DFT results

Si3C5, 2D sheet by CHGNet 0.3.0 (machine-learned potential) => average in-plane Young's modulus of the sheet 94.02 N/m
HfZrTi2N4 (I-4m2), neutral Ti vacancy (site 1 of 2), 32-atom cell, from the pure elements by r2SCAN (remark: doubtful: it includes the strain energy of another functional's geometry) => formation energy E_f 2.30 eV